First-principles data

compound & theory & result \\
\hline
Pm-3m RuAl(110) on Fm-3m Yb(110) & r2SCAN+rVV10 & work per unit area to separate the interface into two free surfaces 2.88 J/m2; shortest distance across the interface 2.69 Å \\
orthorhombic perovskite barium titanate (100) on top of orthorhombic bismuth oxysulfide (011) & r2SCAN+rVV10 & work per unit area to separate the interface into two free surfaces 1.13 J/m2; shortest distance across the interface 1.88 Å; interface dipole (ID) 1.57 eV \\